Calculated properties

Q: What does r2SCAN molecular dynamics give for the recoil ejection of H from the surface of H/Cu(111) at a coverage of 18.2 atoms/nm² (PKA: outermost H with 3 H–Cu bonds to the surface, E_PKA = 2.491 eV, direction: outward normal, cell: 0.66 nm², temperature: 0 K, one trajectory)?
A: The magnetic moment within the H's atomic spheres (at 2.55 fs) is 0.00 μB, the magnetic moment within the H's atomic spheres (at 5.75 fs) is 0.00 μB, the magnetic moment within the H's atomic spheres (at 10.77 fs) is 0.32 μB and the magnetic moment within the H's atomic spheres (at 16.95 fs) is 0.36 μB.